DFT results

## CaZnSi (P63/mmc), neutral Si vacancy, 54-atom cell, from the pure elements
MACE-MPA-0 (machine-learned potential) results
formation energy: 1.66 eV

## orthorhombic K3Ag5F8 (Amm2)
HSE06 results
remark: doubtful: the cell and its end members may not have kept one structure
ΔH_mix relative to AgF (P63/mmc) and KF (P63/mmc): 20.31 meV/atom

## TaW2Mo (P4mm), neutral Mo vacancy, 32-atom cell
r²SCAN results
mean radial displacement of the defect's first coordination shell (positive outward): -0.039 Å
largest displacement magnitude among host-lattice atoms: 0.057 Å

## (100) orthorhombic NaSr3Sb2H surface (Immm), 4.7 Å thick film
HSE06 results
E_vac − E_CBM: 1.47 eV

## Co2Cu2In2BiSb (Pm)
PBEsol results
longitudinal sound speed in the polycrystalline material: 4.126 km/s
polycrystalline shear wave velocity: 2.098 km/s
θD^el: 273.1 K

## Sc4RhPt2Pd (R-3m), neutral Pt-on-Pd antisite, 32-atom cell
OFR2 results
DOS near EF (about ±0.4 eV): 0.585 states/eV per atom

## orthorhombic CuPtSb (Cmce)
MACE-MPA-0 (machine-learned potential) results
shear modulus (VRH average): 28.20 GPa
polycrystalline Young's modulus (Hill): 77.65 GPa
Poisson's ratio (Hill): 0.377
longitudinal sound speed in the polycrystalline material: 3.488 km/s
polycrystalline shear wave velocity: 1.550 km/s
θD^el: 198.9 K

## Cd2SnBr6 (C2/m), sheet, 1 layer
r2SCAN+D3(BJ) results
computed electronic band gap: 3.12 eV